Formula & Symmetry & Case & Method & Remark & Total-energy difference E − E(ordered C2/m) [meV per atom] \\
\hline
ordered Hf₀.₇₅Zr₀.₂₅Se₂ & P1̄ & - & r²SCAN+rVV10 & doubtful: it includes the strain energy of another functional's geometry & -0.033 \\
Pb₃Se₂Te & C2/c & - & DFT-PBE & - & 3.488 \\
In₂N₅Sc₂Y & P1 & - & DFT (LDA) & doubtful: it includes the strain energy of another functional's geometry & 6.911 \\
ordered AgIn₀.₅Al₀.₅O₂ & P1 & - & DFT-PBE & - & -6.521 \\
ordered Mg₀.₅Zn₀.₅O & R3̄m & - & DFT-PBE & doubtful: it includes the strain energy of another functional's geometry & 2.828 \\
ordered Sn₀.₅Ge₀.₅Te & C2/m & ordered variant in R3̄m & PET-MAD-S 1.6 (machine-learned potential) & - & -5.658 \\
N₂ScY & P1̄ & - & DFT (LDA) & doubtful: it includes the strain energy of another functional's geometry & 4.054 \\
Na2ZnSnO4 & P1 & - & DFT (LDA) & - & 14.02 \\